Computed values

At the r2SCAN+U level, Lu3CuO6 (P-1) shows a shear modulus of 76 GPa and a Young's modulus of 197 GPa. At the r2SCAN+rVV10 level, Cs2MnS2 (Ibam) shows a shear modulus of 6 GPa and a Young's modulus of 18 GPa. According to r2SCAN+rVV10, the neodymium dysprosium telluride NdDyTe2 (#166) has a shear modulus of 26 GPa and a Young's modulus of 70 GPa. According to r2SCAN, the vanadium gallium tin carbide V4GaSnC2 (#187) has a shear modulus of 106 GPa and a Young's modulus of 261 GPa.